Calculated properties

With ωB97M-V/C-PCM//B3LYP-D4, we obtain for peracetic acid oxidation of the Ge–Ge bond of the Ge model cluster GeH(GeH3)(OH)–GeH3 in water (3 additional explicit water molecules, 1 M etchant, stepwise oxidation) (remark: this method missed its lab check) a ΔGRC relative to isolated reactants (T = 25 °C) of 24.9 kJ mol⁻¹, a ΔG‡(TS1) relative to separated reactants (Ge–O formation + 2 H transfers, 25 °C) of 92.5 kJ mol⁻¹, a Gibbs free energy of the first intermediate (adduct) relative to the separated reactants at 25 °C of 92.3 kJ mol⁻¹, a relative Gibbs energy of the adduct INT2 (25 °C, separated reactants as zero) of 21.4 kJ mol⁻¹ and a Gibbs free energy change from the separated reactants to the product complex at 25 °C of -346.3 kJ mol⁻¹.